Computed values

Calculations on an N vacancy near the interface of a Si3N4 layer on the polar faces of Al0.25Ga0.75N (0.8 Å inside Al0.25Ga0.75N from its N-polar (000-1) interface with Si3N4 (interface 2), bonded to 3 Ga and 1 Si) with HSE06 (remark: one site in one model; this method missed its lab check) yield a 69Ga isotropic hyperfine interaction at the main spin-bearing atom, charge state -2 of 1900.3 MHz. With HSE06, we obtain for V_O–H complex near the a-Al2O3/a-InGaZnO4 interface (2.4 angstroms inside the InGaZnO4 (amorphous) from interface 1) (remark: one site in one model; the passivant doesn't stay bonded at the defect; its depth differs with its charge; this method missed its lab check) a 69Ga isotropic hyperfine interaction at the main spin-bearing atom, charge state +2 of 3743.2 MHz. Calculations on an N vacancy near the interface of Al2O3 on GaN(0001) (3.5 Å into the GaN from interface 2, the N face, (000-1), of GaN against Al2O3, at a site bonded to 4 Ga) with HSE06 (remark: one site in one model; this method missed its lab check) yield a 69Ga isotropic hyperfine interaction at the main spin-bearing atom, charge state 0 of 777.7 MHz. Calculations on an O vacancy near the interface of amorphous Al2O3 on amorphous InGa3Zn2O8 (4.0 Å into the amorphous InGa3Zn2O8 from interface 1, at a site bonded to 2 Ga + 1 In) with HSE06 (remark: one site in one model; this method missed its lab check) yield a 69Ga isotropic hyperfine interaction at the main spin-bearing atom, charge state +1 of 1843.2 MHz.